1. ZrO2 (T phase, P42/nmc symmetry), in-plane cell vectors of the polar phase's (001) plane scaled by -2% biaxial strain, own orientation of lowest energy: r2SCAN+rVV10 average dynamical charge of Zr, Born (transverse) 5.48 e, average dynamical charge of O, Born (transverse) -2.74 e
2. tetragonal (P42/nmc) ZrO2 with N on 3.12% of the anion sites and compensating vacancies on 1.56% of the O sites, clamped to the polar phase's (111) plane at -2% biaxial strain, in its own lowest orientation, Zr32O61N2 cell: r2SCAN+rVV10 average dynamical charge of Zr, Born (transverse) 5.41 e, average dynamical charge of O, Born (transverse) -2.73 e, average dynamical charge of N, Born (transverse) -3.37 e
3. Pca2₁ ZrO2 with an uncompensated oxygen-vacancy concentration of 3.12% of the O sublattice, (111) epilayer, biaxial strain ε∥ = +2%, cell contents Zr32O62: r2SCAN+rVV10 average dynamical charge of Zr, Born (transverse) 5.29 e, average dynamical charge of O, Born (transverse) -2.73 e
4. Pca2₁ ZrO2 with an uncompensated oxygen-vacancy concentration of 1.56% of the O sublattice, (001) epilayer, biaxial strain ε∥ = 0%, cell contents Zr32O63: r2SCAN+rVV10 average dynamical charge of Zr, Born (transverse) 5.34 e, average dynamical charge of O, Born (transverse) -2.71 e